Calculations on fcc Rh Σ11 (113)[11̄0] symmetric tilt grain boundary containing Sc solute (solute concentration at the boundary of 1 atom/0.84 nm²) with RPBE (remark: the same calculation in r2SCAN missed its lab check) yield a segregation energy at the most stable site, relative to a substitutional site in bulk Rh (negative = favorable segregation) of -0.24 eV.